GaAs (F-43m) with Pb on 6.25% of the Ga sites (1.4×10²¹ cm⁻³), periodic array of neutral dopants, at the undoped r2SCAN lattice, site symmetry -43m by DFT-r2SCAN (remark: not checked against measurements) → avg. NN bond length at the Pb atom 2.725 Å, deviation of the lead position from the ideal site 0.00 Å, spin magnetic moment per dopant atom 0.68 μ_B, average bond length of the replaced host atom before doping 2.454 Å
monolayer AlSe (GaSe type) on monolayer ZrS₂, parallel-stacked, AbC BccB, bottom-up stacking notation, uppercase anions, strained into a commensurate 1×1 cell by HSE06 on r2SCAN+rVV10 geometries (remark: not checked against measurements) → E_VBM relative to the top-surface vacuum level, at k = Γ + 0.28(K − Γ) -6.348 eV, layer-projected weight of the valence band maximum (VBM) on layer 1 from the bottom 8 %, layer-projected weight of the valence band maximum (VBM) on layer 2 from the bottom 92 %, vacuum-aligned CBM at M (top-side vacuum reference) -5.018 eV, CBM weight on layer 1 from the bottom 100 %, CBM weight on layer 2 from the bottom 0.00 %
MoS₂, 6 layers, stacking sequence AbA/BcB/CaC/AbA/CaC/AbA, stacking listed bottom to top, anions in uppercase by optB86b-vdW (remark: not checked against measurements) → interlayer distance between the facing atomic planes of layers 1 and 2 from the bottom 3.037 Å, interlayer distance between the facing atomic planes of layers 2 and 3 from the bottom 3.035 Å, interlayer distance between the facing atomic planes of layers 3 and 4 from the bottom 3.035 Å, interlayer distance between the facing atomic planes of layers 4 and 5 from the bottom 3.036 Å, interlayer distance between the facing atomic planes of layers 5 and 6 from the bottom 3.038 Å
single Cu atom adsorbed on the Au(111) surface at a biaxial tensile strain of 3% by r2SCAN+rVV10 → energy change on swapping places with a surface atom -0.153 eV
zincite (ZnO), gallium-nitrogen pair (Ga_Zn–N_O), charge +1, spin 1/2, about Cs symmetry, nucleus: O with 4 Zn at 1.97 to 1.99 Å, 3.13 Å from the atom with the most spin, mean of 2 alike by DFT-HSE06 → ¹⁷O principal hyperfine coupling constant (smallest in magnitude) -2.41 MHz, intermediate-magnitude principal value of the ¹⁷O hyperfine tensor -2.47 MHz, oxygen-17 hyperfine interaction tensor eigenvalue farthest from zero -22.1 MHz, core-polarisation term of the isotropic ¹⁷O HFCC 5.49 MHz
reaction SiH3N(CH3)2* → SiH2N(CH3)2* + H* on Si-terminated PtSi(011) (axes b < a < c) precovered with 3.8 CH2CHCH2 per nm², slab area 1.58 × 10⁻¹⁴ cm² per cell by harmonic transition-state theory on r2SCAN+rVV10//rev-vdW-DF2 (remark: the same calculation in rev-vdW-DF2 missed its lab check on clean surfaces' barriers; any barrier to entering the layer is left out; may be too fast, as any rise to the separated fragments isn't counted) → base-10 logarithm of the reaction probability per incident gas molecule at 300 °C, if not blocked by the layer -5.4
non-crystalline In–Ga–Zn oxide with [In]:[Ga]:[Zn] = 10:1:1, In atom (bonded to 5 O at 2.09 to 2.20 Å), defect-free, melt-quenched sample 6 by DFT-r2SCAN (remark: such values missed their lab check, which had only other elements; a learned potential made the glass) → QCC C_Q for In-115 264 MHz, asymmetry η_Q of the quadrupole coupling tensor 0.59
hydroxylated (0001) surface of hexagonal La₂O₃ with 10.0 OH groups per nm², C atom (in C6H16N2Zr; bonded to 3 H and N; one of 2 alike) of the adsorbed product of the step O-H* + O-Zr(NEtMe)3* → (O)2Zr(NEtMe)2* + HNEtMe (earlier: Zr(NEtMe)4 binds at O-H and loses NEtMe as HNEtMe), adsorbate coverage of 0.83 per nm² by r2SCAN+rVV10 (remark: one of several forms of this termination; the surface is metastable, as it has a lower form; the product may have lower forms) → length of the C–H bond 1.10 Å, length of the C–N bond 1.45 Å, vertical position with respect to the top non-H surface atom prior to adsorption 2.5 Å
(2×1)-reconstructed Ge(100) surface with each dimer atom capped by one H, C atom (in C2H6In; bonded to 3 H and In; one of 2 alike) of reacted InMe3 (split into C2H6In (on Ge) and CH3 (on Ge)), adsorbate coverage of 0.78 per nm² by PBEsol ΔSCF on r2SCAN+rVV10 geometries (remark: not checked against measurements; other products may be lower) → C 1s core-level shift (CLS) referenced to C with 3 H and one In as bonded neighbors in the free TMIn molecule -0.98 eV
a-InZnO (In:Zn = 2:1), In atom (bonded to 5 O at 2.06 to 2.17 Å), defect-free, melt-quenched sample 4 by DFT-r2SCAN (remark: such values missed their lab check, which had only other elements; a learned potential made the glass) → QCC C_Q for In-115 -144 MHz, asymmetry η_Q of the quadrupole coupling tensor 0.22
bare monoclinic ZrO2(-111), surface Zr atom (bonded to 6 O, and to Cl of the adsorbate; 1.4 Å below the adsorbate-free surface's top heavy atom) beside intact adsorbed SiH2Cl2, coverage 0.75 per nm² by PBEsol ΔSCF on r2SCAN+rVV10 geometries (remark: its lab check passed, but had no case like this; at best metastable, as a reacted form is lower; less sure for a transition metal in a compound) → Zr 3d5/2 relative binding energy (substrate line set to zero) 0.08 eV
HfO₂/Si(001), Si atom (bonded to 1 O at 1.74 Å and 2 Si at 2.42 to 2.43 Å; 0.0 Å from the defect's centre; 0.1 Å into the Si from the interface) at a Si dangling bond (backed by two Si and one O) (charge -1; 0.1 Å into the Si from the interface) in a stack by HSE06 ΔSCF (remark: atoms' shifts narrowly missed their lab check; one small model of the interface; the frozen core made Si's shifts 12% too large in test molecules) → Si 2p binding energy shift with respect to the same atom without the defect -1.48 eV